Computed values

Formula & Space group & Functional & Calculated band-gap energy [eV] \\
\hline
BaCaTi₂O₆ & P4mm, no. 99 & PBE & 2.02 \\